Simulation summary

formula & system & functional & remark & lower bound on the base-10 logarithm of the uptake rate on Mo(110) relative to SiO$_{2}$ at 250 °C & upper end of the range of log10(rate on Mo(110) / rate on SiO$_{2}$) for uptake at 250 °C \\
\hline
bare molybdenum(110) versus amorphous SiO$_{2}$, OH coverage 4.1 nm⁻² & initial uptake of tricarbonyl(trimethylenemethane)ruthenium after the inhibitor (dimethylamino)trimethylsilane (100 Pa; a layer with a one-molecule gap in each cell wherever it stays), precursor gas at 10 Pa & transition-state theory on optB88-vdW//r²SCAN+rVV10 (no better than guessing on published processes) & r2SCAN+rVV10 missed its lab check on sticking probabilities; first steps on ideal surfaces, not a film's selectivity; one patch of a glass that a learned potential made; the limits are for a further step that takes 1 s or no time; the reference surface relaxed to a lower form; the slab has a lower form; this approach missed its lab check on selectivity; uptake on Mo(110) may be too high; uptake on SiO2 is rough & 13.7 & 15.8 \\